Within HSE06 ΔSCF on r²SCAN geometries, an In atom (neighbours O at 2.05, 2.10, 2.16, 2.20 and 2.30 Å; nearest metal Zn at 3.02 Å) in amorphous InGaZnO4 (cooled at 3 K/ps) (defect-free, quenched sample 8) (remark: not checked against measurements; a learned potential made the glass) is found to have a core-level In 3d binding-energy shift (relative to its element's mean in the defect-free film) of 0.39 eV.